Computed values

crystal & case & method & remark & result \\
\hline
wurtzite ZnO with Ca on 8.33% of the cation sites & (0001) film at +1% biaxial strain, one quasi-random Zn44Ca4O48 cell, single domain & DFT-LDA & not checked against measurements & piezoelectric constant e33 1.66 C/m²; piezoelectric constant e31 -0.60 C/m²; piezoelectric constant e15 -0.46 C/m²; piezoelectric constant e31,f of a clamped film -1.67 C/m² \\
wurtzite Al$_{0.75}$Sc$_{0.25}$N with 16.7% La on the cation sublattice & zero stress, one Al$_{28}$Sc$_{12}$La$_{8}$N$_{48}$ special quasirandom structure (SQS), single-domain & DFT-LDA & not checked against measurements & piezoelectric constant e33 2.26 C/m²; piezoelectric constant e31 -0.76 C/m²; piezoelectric constant e15 -0.61 C/m²; piezoelectric constant e31,f of a clamped film -2.11 C/m² \\
polar orthorhombic (Pca21) ZrO$_{2}$ with Sc on 6.25% of the cation sites and compensating vacancies on 1.56% of the O sites & (111) film, +1% biaxial strain, Zr$_{30}$Sc$_{2}$O$_{63}$ SQS cell, single domain, axis 1 = long axis, axis 3 ∥ P (fluorite reference) & r2SCAN meta-GGA & not checked against measurements & piezoelectric constant e33 -1.15 C/m²; piezoelectric constant e31 -2.06 C/m²; piezoelectric constant e32 -1.81 C/m²; piezoelectric constant e15 -0.32 C/m²; piezoelectric constant e24 0.73 C/m² \\
wurtzite ZnO alloyed with Mg at 50% of cation sites, where Mg-containing and Mg-free basal cation planes alternate & Zn$_{24}$Mg$_{24}$O$_{48}$ supercell, zero stress, monodomain & DFT-LDA & not checked against measurements & piezoelectric constant e33 1.60 C/m²; piezoelectric constant e31 -0.64 C/m²; piezoelectric constant e15 -0.48 C/m²; piezoelectric constant e31,f of a clamped film -1.61 C/m² \\
polar orthorhombic (Pca2_1) ZrO$_{2}$, La on 12.5% of cation sites, Ti on 6.25% of cation sites, compensating O vacancies on 3.12% of O sites & zero stress, single Zr$_{26}$La$_{4}$Ti$_{2}$O$_{62}$ SQS, single domain, axis 1 ∥ long axis, axis 3 ∥ P (fluorite reference) & HSE06 hybrid DFT & not checked against measurements; the polar phase is strongly distorted; functionals disagree widely & piezoelectric constant e33 0.19 C/m² \\
w-GaN with 12.5% Hf and 4.17% compensating vacancies on the cation sublattice & zero stress, one Ga$_{40}$Hf$_{6}$N$_{48}$ special quasirandom structure (SQS), single-domain & DFT-LDA & not checked against measurements & piezoelectric constant e33 1.39 C/m²; piezoelectric constant e31 -0.42 C/m²; piezoelectric constant e15 -0.27 C/m²; piezoelectric constant e31,f of a clamped film -0.93 C/m² \\
polar orthorhombic (Pca21) HfO2 with Y on 6.25% of the cation sites and F on 3.12% of the anion sites & stress-free, one quasi-random Hf30Y2O62F2 cell, single domain, axis 1 the long one and 3 along the polarization as counted from fluorite & DFT (PBEsol) & not checked against measurements & piezoelectric constant e33 -1.29 C/m²; piezoelectric constant e31 -1.49 C/m²; piezoelectric constant e32 -1.37 C/m²; piezoelectric constant e15 -0.24 C/m²; piezoelectric constant e24 0.65 C/m² \\
wurtzite AlN with 8.33% In on the cation sublattice & zero stress, one Al$_{44}$In$_{4}$N$_{48}$ special quasirandom structure (SQS), single-domain & HSE06 hybrid DFT & not checked against measurements & piezoelectric constant e33 1.45 C/m²; piezoelectric constant e31 -0.60 C/m²; piezoelectric constant e15 -0.34 C/m²; piezoelectric constant e31,f of a clamped film -1.02 C/m² \\
polar orthorhombic (Pca21) Hf0.25Zr0.75O2 with Ce on 3.12% of the cation sites & stress-free, one quasi-random Zr24Hf7CeO64 cell, single domain, axis 1 the long one and 3 along the polarization as counted from fluorite & r2SCAN+rVV10 & not checked against measurements & piezoelectric constant e33 -1.68 C/m²; piezoelectric constant e31 -1.64 C/m²; piezoelectric constant e32 -1.81 C/m²; piezoelectric constant e15 -0.23 C/m²; piezoelectric constant e24 0.70 C/m² \\
Pca2₁ HfO$_{2}$ & film orientation (111), biaxial strain +3%, domain state: single, tensor axes: 1 = long axis, 3 = P direction from the fluorite reference & r2SCAN meta-GGA & not checked against measurements & piezoelectric constant e33 -2.23 C/m²; piezoelectric constant e31 -4.80 C/m²; piezoelectric constant e32 -2.51 C/m²; piezoelectric constant e15 -0.82 C/m²; piezoelectric constant e24 0.56 C/m² \\
polar orthorhombic (Pca21) Hf$_{0.75}$Zr$_{0.25}$O$_{2}$ with Ga on 6.25% of the cation sites and compensating vacancies on 1.56% of the O sites & zero stress, single Hf$_{23}$Zr$_{7}$Ga$_{2}$O$_{63}$ SQS, single domain, axis 1 ∥ long axis, axis 3 ∥ P (fluorite reference) & HSE06 hybrid DFT & not checked against measurements & piezoelectric constant e33 -1.21 C/m²; piezoelectric constant e31 -2.06 C/m²; piezoelectric constant e32 -1.51 C/m²; piezoelectric constant e15 -0.38 C/m²; piezoelectric constant e24 0.70 C/m² \\
polar o-phase of ZrO$_{2}$ (Pca2_1) with Sn substituting 6.25% of the cations and 1.56% of the O sites left vacant without charge compensation & zero stress, single Zr$_{30}$Sn$_{2}$O$_{63}$ SQS, single domain, axis 1 ∥ long axis, axis 3 ∥ P (fluorite reference) & HSE06 hybrid DFT & not checked against measurements & piezoelectric constant e33 -1.37 C/m²; piezoelectric constant e31 -2.37 C/m²; piezoelectric constant e32 -1.97 C/m²; piezoelectric constant e15 -0.41 C/m²; piezoelectric constant e24 0.60 C/m² \\